First-principles data

RPBE ΔSCF on r2SCAN+rVV10 geometries gives a surface Ta atom (bonded to 5 N, and to Cl of the adsorbate; 0.6 Å below the adsorbate-free surface's top heavy atom) beside the adsorbed product of the step MoO2Cl2 → MoO2Cl* + Cl* on clean, distorted cubic TaN(100) surface (coverage 0.65 per nm²) (remark: its lab check passed, but had no case like this; the thin slab distorts; the surface is metastable, as it has a lower form; the program warned about the relaxation's electronic state; the slab is probably too thin, so it may be 0.4 eV off; the product may have lower forms) a Ta 4f7/2 core-level shift with respect to the substrate line of 0.09 eV.
r2SCAN ΔSCF on r2SCAN+rVV10 geometries predicts that a Ta atom (in C6H19N3OTa; bonded to 3 N and O, and to 2 O of the surface) of the adsorbed product of the step O-Ta(NMe2)4* + H2O → O-Ta(NMe2)3(OH)* + HNMe2 (earlier: Ta(NMe2)5 binds at O-H and loses NMe2 as HNMe2) on Ta2O5 (amorphous, 4.7 surface OH per nm²) (coverage 0.79 per nm²) (remark: not checked against measurements; one small patch, and a learned potential made the glass; the surface is metastable, as it has a lower form; the product may have lower forms; less sure for a transition metal in a compound) has a ΔEB(Ta 4f7/2) relative to Ta bonded to 5 N in gas-phase PDMAT of 0.45 eV, an initial-state part of the Ta 4f7/2 shift (relative to Ta bonded to 5 N in gaseous Ta(NMe2)5) of 1.19 eV and a final-state (screening) part of the Ta 4f7/2 shift (relative to Ta bonded to 5 N in gaseous Ta(NMe2)5) of -0.74 eV.
r2SCAN ΔSCF on r2SCAN+rVV10 geometries gives a Ta atom (bonded to 5 F, and to O of the surface) of intact adsorbed TaF5 on 0.25 ML O(fcc)/Ir(111)-(2×2) (coverage 0.98 per nm²) (remark: not checked against measurements; a bond of the surface opens; less sure for a transition metal in a compound) a Ta 4f7/2 BE shift from Ta with 5 bonded F neighbors in TaF5 vapor (WF of the adsorbate-free surface added) of -4.61 eV, a Ta 4f7/2 binding-energy shift excluding final-state relaxation, with the pre-adsorption surface work function added (reference: Ta bonded to 5 F in gas-phase TaF5) of -1.52 eV and a final-state (FS) term of the Ta 4f7/2 CLS (ref. Ta bound to 5 F in TaF5 gas, adsorbate-free surface WF added) of -3.09 eV.
PBEsol ΔSCF on r2SCAN+rVV10 geometries gives a Ta atom (bonded to 4 N, and to O of the surface) of intact adsorbed Ta(NtBu)(NEt2)3 on Al2O3 (amorphous, 7.2 surface OH per nm²) (coverage 0.45 per nm²) (remark: not checked against measurements; one small patch, and a learned potential made the glass; the surface is metastable, as it has a lower form; at best metastable, as a reacted form is lower; less sure for a transition metal in a compound) a core-level Ta 4f7/2 binding-energy shift (relative to Ta bonded to 4 N in gaseous Ta(NtBu)(NEt2)3) of -0.15 eV.
PBEsol ΔSCF on r2SCAN+rVV10 geometries gives a Ta atom (bonded to 5 F, and to Mo of the surface) of intact adsorbed TaF5 on bare (110)-oriented molybdenum surface (coverage 0.89 per nm²) (remark: not checked against measurements; partly dissociated, with a bond stretched by over 18%; less sure for a transition metal in a compound) a Ta 4f7/2 BE shift from Ta with 5 bonded F neighbors in TaF5 vapor (WF of the adsorbate-free surface added) of -6.01 eV.